Calculated properties

* WGeSi(100) in I4mm, 8.2 Å film: PBE avg. NN distance rNN 2.598 Å, film thickness t from the outermost nuclear positions 6.779 Å, minimum nearest-neighbour distance 2.521 Å